DFT results

triclinic Y6Bi17FeO36 (P1)
functional: DFT-r2SCAN
incompressibility: 57 GPa

BaV3O8 (P21/m)
functional: r²SCAN+U
incompressibility: 73 GPa

hexagonal Nb2AlB6 (P6/mmm)
functional: DFT-r2SCAN
incompressibility: 247 GPa

monoclinic YP3O9 (Cc)
functional: DFT-r2SCAN
incompressibility: 35 GPa

AcPt2In (P63/mmc)
functional: DFT-r2SCAN
incompressibility: 95 GPa

Li3Ba2NbN4 (C2/c)
functional: r²SCAN+rVV10
incompressibility: 65 GPa

Ca7Ni12ReO32 (Cm)
functional: r²SCAN+U
incompressibility: 125 GPa

PdBi (P63/mmc)
functional: r²SCAN+rVV10
incompressibility: 106 GPa

monoclinic La2IrO6 (P21/c)
functional: DFT-PBEsol
incompressibility: 80 GPa

Y3CoAl3 (C2/m)
functional: DFT-r2SCAN
incompressibility: 68 GPa

MnNi3Ga (Immm)
functional: DFT-r2SCAN
incompressibility: 176 GPa

NiZn15Sn16Sb16As16 (P1)
functional: r²SCAN+rVV10
incompressibility: 57 GPa